Ca3Ga4Si2, (110) surface slab, ≈8-Å-thick layer with the outermost Ca substituted by Y, indices in the ordered crystal's lattice basis | DFT-LDA | calculated band gap 0.00 eV
BaMnRhAsP (C2221) | GGA-PBEsol | density 6.895 g/cm³ | mean distance to the nearest neighbour 2.496 Å | lattice constant a 5.636 Å | lattice constant b 12.18 Å | lattice constant c 5.628 Å | mean distance from P to its 4 nearest neighbours 2.261 Å
Cu4PdTa (F-43m) | r2SCAN+SOC | density of states within about 0.4 eV of the Fermi level 0.449 states/eV per atom
Te (P3_121), In(Te) center, sublattice concentration 1/27 | r2SCAN+D3(BJ)+SOC (remark: doubtful: it includes the strain energy of another functional's geometry) | substitution energy -0.12 eV
Al8Ir2V (Immm), (001) face, 5.5 Å thick | r²SCAN | density of states within about 0.2 eV of the Fermi level 0.606 states/eV per atom
AgCu2Ni (R-3m), (11-20) face, 7.9 Å thick | r²SCAN | calculated band gap 0.00 eV
Ba2LaO6Ru (P-1), Si(Ru) center, sublattice concentration 1/4 | GGA-PBEsol (remark: not the ground state) | net spin moment of the cell 8 μB | largest spin moment on one atom 1.460 μB
Cl2PtTe (P-1), two-dimensional crystal, 1 ML | rVV10 | mean electron mass 0.91 electron masses
Ni5GaSe8 (I-4m2), neutral Se vacancy (next to 4 Ni), 28-atom cell, from the pure elements | HSE (remark: doubtful: it includes the strain energy of another functional's geometry) | defect formation energy 0.81 eV
Tl4InI5, (010) film, about 10 Å thick | GGA-PBEsol | ionization potential 4.96 eV
AcCFN2 (P2_1/m) | HSE | lattice constant a 5.477 Å | lattice constant b 4.138 Å | lattice constant c 6.677 Å
AgSc4Zr (P4/mmm), (110) face, 9.0 Å thick | SG4 | work function 3.04 eV
In3BiTe2 (I4/mmm), Fe substituting for In (next to 4 Bi and 2 Te), 1 in 15 | r²SCAN | lattice constant a 4.398 Å | lattice constant c 18.55 Å | mean distance from the doped site to its 6 nearest neighbours 2.870 Å | change in volume per atom -1.670 %
ordered KHf0.75Ti0.25S2 (R-3m) | GGA-PBEsol | density of states within about 0.4 eV of the Fermi level 0.444 states/eV per atom | energy of mixing from KHfS2 and KTiS2 in the R-3m structure -5.973 meV/atom
LaCuIn (P31m), Pb substituting for In, 1 in 9 | GGA-PBEsol | density of states within about 0.4 eV of the Fermi level 0.643 states/eV per atom
BrMo3S3 (R-3) | r²SCAN | lattice constant a 9.616 Å | lattice constant c 10.45 Å [measured: a = 9.55, c = 10.36 Å]
Al7Y3Zn2 (R-3m), neutral Al(Zn) center, 48-atom simulation cell | HSE12s (remark: doubtful) | density of states within about 0.4 eV of the Fermi level 0.297 states/eV per atom
Mg5SrZn2 (Immm) | GGA-PBEsol | density of states within about 0.4 eV of the Fermi level 0.477 states/eV per atom
YAgSe2 (P-3m1), (11-20) surface, 8.0 Å film | HSE | electron affinity 3.47 eV
Cd6Te7Zn (R3m), neutral Cd(Te) center (site 7 of 7), relative to the pure elements, supercell of 42 atoms | mBEEF (remark: doubtful: it includes the strain energy of another functional's geometry) | defect formation energy 3.28 eV
ilmenite NiO3Ti (R-3) | BEEF-vdW | largest spin moment on one atom 1.545 μB [measured: ordered moment = 2.25 μB (ilmenite, for Ni)]
CNSTl (Pbcm), (010) face, 6.7 Å thick | r²SCAN | surface energy 0.16 J/m²
Sb2Se4V (C2/m) | r²SCAN | largest spin moment on one atom 2.635 μB
Cr5CuSe8 (I-4m2), neutral V(Cr) center (6-fold site), relative to the pure elements, supercell of 28 atoms | optB88-vdW (remark: doubtful: it includes the strain energy of another functional's geometry) | defect formation energy 2.26 eV